S at the coincidence interface of Ru(0001) with bcc Ta(110), substituting on the most compressed Ru site, one solute atom per 0.76 nm², matched at 6:5 surface cells, rotated by 19.5°, Ta strained by 0.2% and -1.8% / r²SCAN (remark: not checked against measurements; an idealized interface, with no sites tried inside the Ta) / segregation energy from a substitutional site in bulk Ru (negative if bound) -0.31 eV
Hf solute atom at the [0001]-tilt Σ7 (21-30) symmetric GB in hexagonal close-packed Ru, solute on the Ru site 1.1 Å away from the interface plane, boundary area of 0.61 nm² per solute atom / r²SCAN (remark: this method missed its lab check) / segregation energy from a substitutional site in bulk Ru (negative if bound) -0.91 eV
Ge at the coincidence interface of Ru(0001) with β-Si3N4(0001), solute on an Ru site, 3.1 Å from the interface, 1.58 nm²/solute, 25:3 matched surface cells, rotated 30°, Si3N4 strained by 2.6%/2.6% / r²SCAN (remark: not checked against measurements; an idealized interface, with no sites tried inside the Si3N4) / segregation energy from a substitutional site in bulk Ru (negative if bound) -0.07 eV
Al solute at the coincidence interface between Ru(0001) and Ti(0001), interfacial solute density of one atom per 1.01 nm², 16:13 surface cells in coincidence at 13.9°, titanium layer strained by 2.2% and 2.2% / RPBE (remark: not checked against measurements; an idealized interface, with no sites tried inside the Ti) / segregation energy from a substitutional site in bulk Ru (negative if bound) (most stable site) -0.32 eV
Au segregant at the Ti-terminated Ru(0001)/TiN(111) coincidence interface, 1 solute per 1.01 nm², 16:13 surface unit cell match, twist angle 13.9°, TiN strain 0.3% and 0.3% / PBEsol (remark: not checked against measurements; an idealized interface, with no sites tried inside the TiN) / segregation energy from a substitutional site in bulk Ru (negative if bound) (most stable site) -0.95 eV